First-principles data

- SrTi2N3 (space group Immm, No. 71): r2SCAN ΔEf -1.68 eV per atom
- Sc2RuNi (space group P4/mmm, No. 123), at 20 GPa: HSE06 (remark: without LO-TO splitting) top zone-centre optical mode 375 cm^-1
- VMoS4 (space group Pm), on the lattice of ZrMoS4: rVV10 (remark: without LO-TO splitting) top zone-centre optical mode 361 cm^-1
- NaPd2H (space group Fd-3m, No. 227): PBEsol bulk modulus 79 GPa
- VCrC (space group P3m1, No. 156): HSE06 mean density of states in a window of roughly ±0.2 eV centred on EF 0.396 states/eV per atom, average electron speed at the Fermi level 4.921 10⁵ m/s, Hill-averaged shear modulus GH 162.4 GPa, Hill Young's modulus EH 407.3 GPa, elastic modulus C11 559.6 GPa, elastic modulus C12 126.4 GPa
- TiNbMoCu (space group F-43m, No. 216), +0.5% biaxial strain in the (001) plane: HSEsol mean density of states in a window of roughly ±0.2 eV centred on EF 0.743 states/eV per atom, average electron speed at the Fermi level 4.196 10⁵ m/s, strain energy per atom 0.414 meV/atom, average of the two in-plane principal stresses (tension taken as positive) 0.958 GPa
- VTiSi (space group P4/nmm, No. 129): PET-OMat-S (machine-learned potential) bulk modulus 149 GPa
- CaPbCl4 (space group P4/mmm): LDA elastic modulus C33 96.40 GPa, elastic modulus C44 8.01 GPa, νH 0.364, longitudinal sound velocity vl (polycrystalline) 4.024 km s⁻¹, polycrystalline transverse sound velocity 1.863 km s⁻¹, elastic Debye temperature θD 214.4 K
- Zn2Si2PAs3 (space group C2), +1% biaxial strain in the (001) plane: PBEsol (remark: doubtful) static εr 14.2
- Pd2Al (space group C2/m, No. 12): HISS mean density of states in a window of roughly ±0.2 eV centred on EF 0.243 states/eV per atom
- CuInS2 (space group Pmn21, No. 31): HSE06 calculated band gap 0.19 eV [lab value: CuInS2 (I-42d): band gap = 1.55 eV (bulk)]
- baddeleyite TiO2, +3% biaxial strain in the (001) plane: HSE06 (remark: doubtful: it relaxed to a cell whose proportions differ from the given one's by over 8%; without LO-TO splitting) top zone-centre optical mode 842 cm^-1 [lab value: unstrained TiO2 (rutile, P42/mnm): highest zone-centre phonon = 826 cm⁻¹ (B2g, highest Raman-active mode)]
- Co2NiAl (space group P4/mmm, No. 123): HSE06 (remark: doubtful: the cell and its end members may not have kept one structure) ΔE_mix vs. Pm-3m Ni3Al and Pm-3m Co3Al 41.26 meV/atom
- WC-type MoP, +0.5% biaxial strain in the (0001) plane: r2SCAN bulk resistivity at room temperature 11.4 micro-ohm cm
- Cu2B2SSe3 (space group C2, No. 5): PBEsol (remark: doubtful) ε∞ (isotropic average) 9.681, n∞ (orientational average) 3.111
- Ca2CrMoO8 (space group I-4m2, No. 119): r²SCAN+rVV10 (remark: doubtful: it includes the strain energy of another functional's geometry) ΔE_mix vs. I41/amd CaCrO4 and I41/amd CaMoO4 -0.332 meV/atom